compound & symmetry & functional & remark & largest principal value of the undoped σ/τ tensor at 600 K [×10¹⁸ per Ω m s] & largest principal value of the undoped σ/τ tensor at 900 K [×10¹⁸ per Ω m s] & undoped σ/τ along the second-best conducting axis at 600 K [×10¹⁸ per Ω m s] & undoped σ/τ along the second-best conducting axis at 900 K [×10¹⁸ per Ω m s] & undoped σ/τ along the least conducting axis at 600 K [×10¹⁸ per Ω m s] & undoped σ/τ along the least conducting axis at 900 K [×10¹⁸ per Ω m s] \\
\hline
HgCd2S3 & Cc & r2SCAN + spin-orbit coupling & The undoped crystal's own electrons and holes change the coefficient by 10 μV/K or more up to 10¹⁸ per cm³ at 900 K, and the second set's often at heavier doping and lower temperature too. Those values hang on the gap, and on giving electrons and holes the same relaxation time. r2SCAN usually makes a gap too narrow. HSE06 gives these bands a gap of 1.51 eV & 0.00071 & 0.026 & 0.00070 & 0.025 & 0.00069 & 0.025 \\